Within r²SCAN+D3(BJ), Sn2PtS5Se [Cm, monoclinic] is found to have an average spacing between adjacent layers of 5.794 Å.
The (11-20) surface of Ti2PtNiAl2 [P-6m2] (8.7 Å film) was studied in DFT-LDA, where its density of states N(E) averaged over approximately E_F ± 0.2 eV equals 1.026 states/eV per atom.
Within HSE, a V_O^{0} center (4-fold site) in SrCO3 [Imm2, orthorhombic] (30-atom host supercell, chemical potentials taken from the elemental phases) is found to have a formation energy E_f of 4.76 eV.
Within DFT-LDA, a nanosheet of Hf2ZrNbS8 [Pm, monoclinic] (layer count 2) is found to have a density of states N(E) averaged over approximately E_F ± 0.2 eV of 0.347 states/eV per atom.
Within HSE, YScFe2CGe2(010) [Cm, monoclinic] (5.8 Å slab) is found to have a density of states N(E) averaged over approximately E_F ± 0.2 eV of 0.390 states/eV per atom, a spin polarisation near the Fermi level of 16.61 % and a largest local magnetic moment (spin contribution) of 2.370 μB.
Within MS2, MnIr5Sn6 [P-31m, trigonal] (dopant pair: middle) is found to have a density of states N(E) averaged over approximately E_F ± 0.4 eV of 0.481 states/eV per atom, a spin polarisation near the Fermi level of -7.75 %, a M_tot per cell of 6.891 μB and a largest local magnetic moment (spin contribution) of 3.595 μB.
Within HISS, the (010) surface of Mg2CdO3 [Cc] (15.1 Å film) is found to have a valence band maximum below the vacuum level of 6.85 eV.
Within HSE, ordered Hf0.5Ti0.5Te2(110) [Imma, orthorhombic] (11.0 Å slab) is found to have a theoretical energy gap of 0.35 eV.
A Ge_P center (next to 1 Al and 3 Ga) in Ga2Al3N3P2 [R3m, rhombohedral] (1 of 8 replaced) was studied in GGA-PBEsol, where its density of states N(E) averaged over approximately E_F ± 0.4 eV equals 0.141 states/eV per atom.
RhAgCu5Al [Pmm2, orthorhombic] was studied in r²SCAN, where its density of states N(E) averaged over approximately E_F ± 0.4 eV equals 0.429 states/eV per atom.
Within GGA-PBEsol, a (010)-oriented surface of lithium azide (LiN3) [C2/m, monoclinic] (8.2 Å slab) is found to have an E_surf of 0.20 J/m².
Within HISS+SOC, Ba2Zn2O2SeTe(11-20) [P3m1, trigonal] (6.3 Å slab) is found to have a theoretical energy gap of 3.19 eV.
Ca2Pd2In3(100) [C2/m, monoclinic] (9.5 Å slab) was studied in r²SCAN, where its vacuum work function equals 3.39 eV.
Ti3Zn2O(001) [P4_132, cubic] (6.7 Å slab) was studied in HISS, where its vacuum work function equals 3.80 eV.
Within HSE, AgIn12Bi6(10-11) [R-3, rhombohedral] (16.2 Å slab) is found to have a vacuum work function of 3.91 eV.
A Co_Zr^{0} center (13-fold site) in Zr4Co7Ge3Si3 [R3m, rhombohedral] (supercell size: 34 atoms) was studied in GGA-PBEsol, where its density of states N(E) averaged over approximately E_F ± 0.4 eV equals 0.530 states/eV per atom, its spin polarisation near the Fermi level equals -5.09 %, its M_tot per cell equals 2.563 μB and its largest local magnetic moment (spin contribution) equals 1.379 μB.
Within r²SCAN, a V_Ge^{0} center (site 1 of 5) in Zr4AlGe7 [C2, monoclinic] (supercell size: 48 atoms) is found to have an average outward breathing displacement of the defect's nearest neighbours of 0.016 Å and a maximum displacement of a host atom from its unrelaxed position of 0.193 Å.
A v_O^{0} center (site 4 of 8) in TiV3O8 [Pm, monoclinic] (supercell size: 24 atoms) was studied in r²SCAN, where its average outward breathing displacement of the defect's nearest neighbours equals 0.161 Å and its maximum displacement of a host atom from its unrelaxed position equals 0.389 Å.
Within GGA-PBEsol, ZrTa8Nb2 [C2/m, monoclinic] is found to have a density of states N(E) averaged over approximately E_F ± 0.4 eV of 1.383 states/eV per atom.
Sc5SiTe4 [I4/m, tetragonal] was studied in r²SCAN, where its density of states N(E) averaged over approximately E_F ± 0.2 eV equals 0.593 states/eV per atom.
Within HSE, PdAl3 [Pnma, orthorhombic] is found to have a density of states N(E) averaged over approximately E_F ± 0.4 eV of 0.240 states/eV per atom.
Within r²SCAN, a (110) film of CaY2Ru (about 10 Å thick (on the ordered crystal's own axes), with Sr for the outermost Ca) is found to have a density of states N(E) averaged over approximately E_F ± 0.2 eV of 0.928 states/eV per atom.
A Cu_i^{0} center in CaLaCuTe3 [Cmcm, orthorhombic] (36-atom host supercell, chemical potentials taken from the elemental phases) was studied in r²SCAN+SOC (remark: doubtful: it includes the strain energy of another functional's geometry), where its formation energy E_f equals 1.33 eV.
Within r²SCAN, a Bi_Ca center in Ca2Al2O5 [Ima2, orthorhombic] (1 of 8 replaced) is found to have a M_tot per cell of 1 μB and a largest local magnetic moment (spin contribution) of 0.155 μB.
A Mn_B center in wurtzite BP (1 of 36 replaced) was studied in HSE (remark: doubtful: it includes the strain energy of another functional's geometry), where its substitutional energy equals 3.87 eV.
Within GAM, VMo2 [Cmcm] is found to have a density of states N(E) averaged over approximately E_F ± 0.2 eV of 0.531 states/eV per atom.
A P_N center in ZrWN [P4/nmm, tetragonal] (1 of 8 replaced) was studied in AM05, where its density of states N(E) averaged over approximately E_F ± 0.4 eV equals 0.849 states/eV per atom.
Within GGA-PBEsol, Sc3S2(11-20) [R-3m, rhombohedral] (3.6 Å slab) is found to have a density of states N(E) averaged over approximately E_F ± 0.2 eV of 1.464 states/eV per atom.
Within GGA-PBEsol, Ga substituting for Ge (site 3 of 4) in SnGe2Si4 [P1] (1 in 8) is found to have a density of states N(E) averaged over approximately E_F ± 0.4 eV of 0.093 states/eV per atom.
Within BEEF-vdW, a Hf_Ti^{0} center (site 2 of 2) in HfTi4MoN6 [C2/m, monoclinic] (36-atom host supercell, chemical potentials taken from the elemental phases) (remark: doubtful: it includes the strain energy of another functional's geometry) is found to have a formation energy E_f of 0.09 eV.
Sc8P2As2BiSb3 [C2/m, monoclinic] was studied in GGA-PBEsol, where its mixing energy relative to Sc4PAsBi2 and Sc4PAsSb2 in the Imma structure equals -5.301 meV per atom.
Within PET-OMat-S (machine-learned potential), GaGe2Bi [I-42d, tetragonal] is found to have an elastic tensor component C44 of 31.78 GPa, a polycrystalline Poisson's ratio ν (Hill average) of 0.252, a longitudinal wave velocity of the polycrystalline aggregate of 3.471 km s⁻¹, a transverse wave speed c_T in a polycrystalline solid of 2.000 km s⁻¹ and a Θ_D (elastic) of 215.7 K.